Calculated properties

L12 AuAg3 (Pm-3m) | PBE+SOC | N(E) within ~0.2 eV of E$_F$ 0.275 states/eV per atom | Fermi velocity averaged over the Fermi surface 10.28 10⁵ m/s
VWSi$_4$ (Cmmm) | GGA-PBE | N(E) within ~0.2 eV of E$_F$ 0.325 states/eV per atom
Ti$_2$NBr (P$\bar{6}$m2), under biaxial strain of +2% in the (0001) plane, other dimensions fixed | r²SCAN | N(E) within ~0.2 eV of E$_F$ 0.502 states/eV per atom | Fermi velocity averaged over the Fermi surface 3.079 10⁵ m/s
ZrTiS3Se (P3m1), +2% uniaxial strain along [11-20] | LDA | N(E) within ~0.2 eV of E$_F$ 0.190 states/eV per atom
B27 TiSi | vdW-DF-C09 | N(E) within ~0.2 eV of E$_F$ 0.291 states/eV per atom
CuCo2AlO4 (C2/m), -1.5% biaxial strain in the (001) plane | GGA-PBE | N(E) within ~0.2 eV of E$_F$ 0.340 states/eV per atom | energy relative to the unstrained structure 4.836 meV/atom | average of the two in-plane principal stresses (tension taken as positive) -5.090 GPa
Sr3Hg (Fm-3m) | r²SCAN | N(E) within ~0.2 eV of E$_F$ 0.695 states/eV per atom | Fermi velocity averaged over the Fermi surface 3.058 10⁵ m/s
CsCl-type FeSi | vdW-DF (remark: doubtful) | N(E) within ~0.2 eV of E$_F$ 0.216 states/eV per atom | Fermi velocity averaged over the Fermi surface 2.886 10⁵ m/s
In$_4$AsN$_3$ (Cm) | GGA-PBEsol | N(E) within ~0.2 eV of E$_F$ 0.115 states/eV per atom
SbNbH₈ (Cmmm, No. 65) | PBE+D3(BJ) | N(E) within ~0.2 eV of E$_F$ 0.289 states/eV per atom
WRu3N4 (P-3m1) | GGA-PBE | N(E) within ~0.2 eV of E$_F$ 0.986 states/eV per atom
WPtS$_4$ (P2/m) | LDA | N(E) within ~0.2 eV of E$_F$ 0.471 states/eV per atom
La3Sc (Imm2) | LDA (remark: doubtful: the average over energy may be far from the value at the Fermi level itself, and can even change the other way) | N(E) within ~0.2 eV of E$_F$ 1.847 states/eV per atom
CaF2-type CoSi$_2$ | GGA-PBE | N(E) within ~0.2 eV of E$_F$ 0.356 states/eV per atom | Fermi velocity averaged over the Fermi surface 7.213 10⁵ m/s | VRH shear modulus G 64.66 GPa | aggregate Young's modulus Y (VRH) 173.0 GPa | c$_{11}$ 236.9 GPa | c$_{12}$ 148.7 GPa [expt.: Young's modulus 160 GPa, C11 225 GPa (single crystal, 298 K, ultrasonic), C12 138 GPa (single crystal, 298 K, ultrasonic)]
RuCoNiSi$_6$ (P3m1) | r²SCAN | N(E) within ~0.2 eV of E$_F$ 0.324 states/eV per atom
Mo2Ti2Si3Ge (Pm), +1% biaxial strain in the (001) plane | LDA | N(E) within ~0.2 eV of E$_F$ 0.535 states/eV per atom
ordered Si$_{0.5}$Sn$_{0.5}$ (P3m1) | vdW-DF2 | N(E) within ~0.2 eV of E$_F$ 0.156 states/eV per atom
Mg2NbTe2 (P63/mmc), on the lattice of Mg2SbTe2 | optB88-vdW (remark: doubtful) | N(E) within ~0.2 eV of E$_F$ 1.740 states/eV per atom
HfTeSe$_2$, two-dimensional (2D) nanosheet, constrained to the HfTeS$_2$ lattice | GGA-PBE (remark: doubtful) | N(E) within ~0.2 eV of E$_F$ 0.059 states/eV per atom
FePtPdNi (P2/m), +4.5% uniaxial strain along [100] | GGA-PBEsol | N(E) within ~0.2 eV of E$_F$ 1.079 states/eV per atom | Fermi velocity averaged over the Fermi surface 3.023 10⁵ m/s | spin polarization near the Fermi level -62.48 % | largest single-site spin moment (m$_{max}$) 2.950 μ_B | energy relative to the unstrained structure 19.43 meV/atom | uniaxial stress (+ tensile, − compressive) 10.40 GPa
TaNb$_3$As$_2$Sb$_2$ (Cm) | GGA-PBEsol | N(E) within ~0.2 eV of E$_F$ 0.234 states/eV per atom
Si$_2$CGe (Cm), under biaxial strain of +2% in the (010) plane, other dimensions fixed | GGA-PBEsol (remark: doubtful: the k-mesh, or the interpolation on it, may be too coarse) | N(E) within ~0.2 eV of E$_F$ 0.146 states/eV per atom
V$_2$S$_5$ (P2/m), 1.5 GPa | GGA-PBE | N(E) within ~0.2 eV of E$_F$ 0.512 states/eV per atom | spin polarization near the Fermi level 15.45 % | largest single-site spin moment (m$_{max}$) 0.604 μ_B | enthalpy relative to the I4/mmm phase -121.5 meV/atom
AuCu$_3$Sn$_4$ (P2/m) | PW91 (remark: doubtful: the k-mesh, or the interpolation on it, may be too coarse) | N(E) within ~0.2 eV of E$_F$ 0.324 states/eV per atom
Ti$_2$Mo$_3$Ni (P3m1), 2.5 GPa | GGA-PBEsol | N(E) within ~0.2 eV of E$_F$ 1.146 states/eV per atom
TaMo$_3$S$_8$, two-dimensional (2D) nanosheet, constrained to the TaMo$_3$Se$_8$ lattice | GGA-PBEsol | N(E) within ~0.2 eV of E$_F$ 0.249 states/eV per atom
InC (P6$_3$/mmc) | r²SCAN | N(E) within ~0.2 eV of E$_F$ 0.470 states/eV per atom | Fermi velocity averaged over the Fermi surface 6.424 10⁵ m/s
LiMgGa$_2$Ge$_2$ (P3m1), applied [0001]–[1$\bar{1}$00] shear of +6.75% | GGA-PBEsol | N(E) within ~0.2 eV of E$_F$ 0.294 states/eV per atom | energy relative to the unstrained structure 6.961 meV/atom | tangential stress 1.823 GPa
AlBNAs (Pmm2), on the lattice of GaBNAs | revTPSS | N(E) within ~0.2 eV of E$_F$ 0.297 states/eV per atom | Fermi velocity averaged over the Fermi surface 5.962 10⁵ m/s
ZrAgTeSe (R3m) | BLYP | N(E) within ~0.2 eV of E$_F$ 0.589 states/eV per atom | Fermi velocity averaged over the Fermi surface 3.721 10⁵ m/s
Pt$_2$Cu$_3$Al$_5$ (P4/mmm), biaxially strained by -1.5% in the (001) plane | revPBE | N(E) within ~0.2 eV of E$_F$ 0.277 states/eV per atom
AgAuSn$_8$ (C222) | GGA-PBE | N(E) within ~0.2 eV of E$_F$ 0.473 states/eV per atom